HISS run on MoNb2V3 (R-3m), in the Nb2Cr3Mo lattice finished: electronic DOS in a window of about ±0.2 eV centered on the Fermi energy = 0.307 states/eV per atom
LDA run on TaTiCo2 (P4/mmm), -4.5% uniaxial strain along [001] finished: electronic DOS in a window of about ±0.2 eV centered on the Fermi energy = 1.179 states/eV per atom, mean Fermi speed = 3.417 10⁵ m/s
r²SCAN+rVV10 run on CrN2TiW2 (P4mm) finished: electronic DOS in a window of about ±0.2 eV centered on the Fermi energy = 0.328 states/eV per atom
vdW-DF3-opt2 run on Zr2NiBiP (P63/mmc) finished: electronic DOS in a window of about ±0.2 eV centered on the Fermi energy = 0.824 states/eV per atom
HSE06 run on Pd5SeY (P4/mmm), in the YPd5Te lattice finished: electronic DOS in a window of about ±0.2 eV centered on the Fermi energy = 0.366 states/eV per atom
PBEsol run on CrRh6Ru2 (C2/m) finished: electronic DOS in a window of about ±0.2 eV centered on the Fermi energy = 1.101 states/eV per atom
LAK run on Co7Sn (Fm-3m) finished: electronic DOS in a window of about ±0.2 eV centered on the Fermi energy = 0.742 states/eV per atom, spin polarization near the Fermi level = -60.89 %, highest spin moment of any atom = 1.962 μ_B
TM run on Ba2CoO6Ru (Fm-3m) finished: electronic DOS in a window of about ±0.2 eV centered on the Fermi energy = 0.834 states/eV per atom, spin polarization near the Fermi level = 12.03 %, highest spin moment of any atom = 2.830 μ_B
PBEsol run on Al2Fe7 (P-3m1) finished: electronic DOS in a window of about ±0.2 eV centered on the Fermi energy = 0.864 states/eV per atom, spin polarization near the Fermi level = -20.00 %, highest spin moment of any atom = 2.269 μ_B
BEEF-vdW run on Ru (R-3m) finished: electronic DOS in a window of about ±0.2 eV centered on the Fermi energy = 0.952 states/eV per atom, mean Fermi speed = 5.124 10⁵ m/s
AM05 run on Au4In3Y2 (P-3m1) finished: electronic DOS in a window of about ±0.2 eV centered on the Fermi energy = 0.361 states/eV per atom
PBEsol run on CuPt (P213) finished: electronic DOS in a window of about ±0.2 eV centered on the Fermi energy = 0.782 states/eV per atom, Voigt–Reuss–Hill shear modulus = 4.23 GPa, VRH Young's modulus = 12.61 GPa, elastic stiffness constant C11 = 217.0 GPa, elastic stiffness constant C12 = 215.0 GPa, elastic stiffness constant C44 = 9.74 GPa